Calculated properties

MACE-MPA-0 (machine-learned potential) predicts that hafnium germanate [P2/c, #13] has an elastic Debye temperature of 409.2 K.
r2SCAN gives InGa$_{2}$AlP$_{4}$ [Cm, #8] a shortest distance between two atoms of 2.340 Å.
PET-OMat-S (machine-learned potential) gives the CsCl-type cobalt aluminide(110) surface (t$_{film}$ = 6.0 Å) a surface energy of 2.1 J/m².
PBE0@PBE predicts that a 2D sheet of Hf$_{3}$ZrSe$_{5}$S$_{3}$ has an ionization energy of 6.6 eV.
PBEsol predicts that the diamond cubic silicon(111) surface [Fd-3m, #227] (H-terminated 12.6 Å slab) has a calculated smallest direct gap of 1.663 eV. Measurements on bulk Si (Fd-3m) find a smallest direct gap of 3.37 eV (0 K, at Gamma point).
PBEsol gives Sc$_{2}$InAl$_{3}$Mg$_{3}$O$_{12}$ [Cm, #8] a formation energy of -3.0 eV per atom.
RPBE predicts that the (001) surface of rock-salt TiN [Fm-3m] (8.5 Å film) (remark: doubtful: it includes the strain energy of another functional's geometry) has a surface energy of 1.2 J/m².
PBE predicts that the neutral Si vacancy (V$_\text{Si}$) (next to 4 Ge) in ordered Ge$_{0.75}$Si$_{0.25}$ [P-1, #2] (Ge-rich limit, 32-atom supercell) has a formation energy of 2.1 eV.
HSE06@PBE gives the stannic oxide(0001) surface [P3$_{1}$21, #152] (t$_{film}$ = 10.4 Å) an electron affinity of 5.4 eV. Measurements on SnO2 (P42/mnm) find an electron affinity of 4.8 eV.
PBE predicts that ordered Ta$_{0.5}$Nb$_{0.5}$B$_{2}$ [Immm, #71] has a density of states within about 0.4 eV of the Fermi level of 0.329 states/eV per atom, a Drude plasma energy (mean over directions) of 8.130 eV, a resistivity times mean free path, ρλ (mean over directions) of 6.535 10⁻¹⁶ Ω m² and an energy of mixing from TaB2 and NbB2 in the P6/mmm structure of -5.252 meV/atom.
PBE gives the KScBr$_{4}$(010) surface [Cmmm, #65] (t$_{film}$ = 5.3 Å) an ionization energy of 6.6 eV.
optB88-vdW gives WGeSi [I4mm] (remark: doubtful: it includes the strain energy of another functional's geometry) a formation energy of 0.1 eV per atom.
PBE predicts that the B$_{2}$NAs(010) surface [Cm, #8] (t$_{film}$ = 7.0 Å) has a mean distance to the nearest neighbour of 1.616 Å, a distance between the film's outermost nuclei of 6.391 Å and a shortest distance between two atoms of 1.437 Å.
HSE06 gives a Bi-on-Te substitution (Bi$_\text{Te}$) in cadmium telluride [P3m1, #156] (1/18 substitution) (remark: doubtful) a net spin moment of the cell of 1 μB.
PBEsol gives the neutral Mg vacancy (V$_\text{Mg}$) (site 3 of 4) in magnesium sulphide [P6$_{3}$mc, #186] (64 atoms/cell) a calculated widest gap near the Fermi level of 2.496 eV and a calculated gap between filled and empty levels of 0.330 eV.
PBE gives a neutral Se vacancy in Sc2MnSe4 [Fd-3m] (28-atom cell) (remark: doubtful: the moment doesn't fit the electron count, so bands are partly filled on this k-mesh) a net spin moment of the cell of 18.12 μB and a largest spin moment on one atom of 4.201 μB.
BLYP gives the TiPdSi$_{2}$(010) surface [P2$_{1}$/m, #11] (t$_{film}$ = 7.0 Å) a density of states within about 0.2 eV of the Fermi level of 0.590 states/eV per atom.
LDA predicts that the InAl$_{2}$NP$_{2}$(11-20) surface [P3m1, #156] (t$_{film}$ = 5.6 Å) has an ionization energy of 5.2 eV.
r2SCAN+D4 gives a neutral Si self-interstitial (Si$_\text{i}$) in β-silicon nitride (N-rich limit, 28-atom supercell) (remark: doubtful: it includes the strain energy of another functional's geometry) a formation energy of 10.0 eV.
LDA gives rock-salt lead(II) telluride a calculated widest gap near the Fermi level of 0.786 eV and a calculated gap between filled and empty levels of 0.786 eV. Experimentally, PbTe (Fm-3m) has a band gap of 0.29 eV (NaCl type, at L).
RPBE predicts that WAu$_{3}$ [Fm-3m, #225] has a volume of 18 Å³ per atom.
PBEsol gives the polar orthorhombic hafnia(100) surface [Pca2$_{1}$, #29] (t$_{film}$ = 10.5 Å) a mean distance to the nearest neighbour of 2.008 Å, a distance between the film's outermost nuclei of 9.560 Å and a shortest distance between two atoms of 1.917 Å.
r2SCAN gives the neutral O vacancy (V$_\text{O}$) (4-fold site) in tetragonal STO (40-atom host supercell, chemical potentials taken from the elemental phases) a formation energy of 5.7 eV.
PBE+D3(BJ) predicts that WVSe$_{4}$ [P-6m2, #187] has a lattice constant a of 3.285 Å and a lattice constant c of 12.55 Å.